formula & case & method & remark & C 1s binding energy (referenced to the vacuum level of the adsorbate-free surface, calibrated to one measured line) [eV] \\
\hline
low-cristobalite SiO2 (101) facet terminated by single silanols at 4.9/nm² & C atom (in a molecule with no bond to the surface; bonded to 2 H, O and C; one of 2 alike) of intact adsorbed SiHMe(OEt)2, surface coverage 0.61 nm⁻² & HSE06 ΔSCF on r2SCAN+rVV10 geometries & its lab check passed, but had no case like this & 292.41 \\
hydroxylated m-HfO2(-111) with 2.3 terminal OH, 2.3 bridging OH and 2.3 H2O per nm² & C atom (in C12H33HfN4; bonded to 3 H and N; C-N 1.46 Å; one of 3 alike) of reacted Hf(NEtMe)4 (turned into C12H33HfN4 (with H from the slab, on Hf and O)), surface coverage 0.76 nm⁻² & HSE06 ΔSCF on r2SCAN+rVV10 geometries & its lab check passed, but had no case like this; other products may be lower & 290.20 \\